Calculated properties

According to HSE06, InAgMg2Ba (No. 107) has a volume of 29 Å³/atom.